- diamond-cubic Ge (Fd-3m, No. 227), hydrogen-hydrogen pair (H_i–H_i), at the measured lattice, charge 0, Cs symmetry, local vibrational mode: the highest of 4, mainly a stretch of H-H: r2SCAN meta-GGA (remark: the cell may be too small) 1D anharmonic fundamental frequency along this mode 3729 cm-1, anharmonic wavenumber of the first overtone 7120 cm-1, anharmonic v = 0 → 1 transition wavenumber on deuteration of both H sites 2706 cm-1, frequency ratio r = ω_H/ω_D including anharmonicity 1.378, relative anharmonic shift from the harmonic wavenumber -7.9 %
- SiH4 adsorbed on Ni/Si-terminated NiSi(010) (axes b < a < c): rev-vdW-DF2 (remark: some starts fell apart, so it may be short-lived) shortest interfacial Si–Ni bond, adsorbate Si to surface Ni 2.31 Å, shortest interfacial H–Ni bond, adsorbate H to surface Ni 1.60 Å, d_max(Si-H) within the adsorbate 1.70 Å
- wurtzite GaN (P63mc), interstitial Si, charge +4, no free-carrier scattering, 1e20 defects/cm³: r2SCAN + T-matrix and Boltzmann transport (remark: this method missed its lab check on dopants that give free carriers; the defect's scattering is probably a little low) average rate of phonon scattering by defects at 1 THz 0.19 ns⁻¹, average rate of phonon scattering by defects at 1.5 THz 1.4 ns⁻¹, average rate of phonon scattering by defects at 2 THz 12 ns⁻¹, average rate of phonon scattering by defects at 3 THz 130 ns⁻¹, average rate of phonon scattering by defects at 4 THz 140 ns⁻¹, average rate of phonon scattering by defects at 6 THz 170 ns⁻¹
- amorphous SiO2 with 4.1 OH/nm², reaction O-SiHMe(OEt)* + H2O → O-SiHMe(OH)* + EtOH (co-reactant's ligand exchange; following O-H* + SiHMe(OEt)2 → O-SiHMe(OEt)* + EtOH; the grafted Si is bonded to one O of the surface), 1.45 nm² slab cell: r2SCAN+rVV10 (remark: one patch of a glass that a learned potential made) Bader charge of the reacting Si atom at the transition state 3.13 e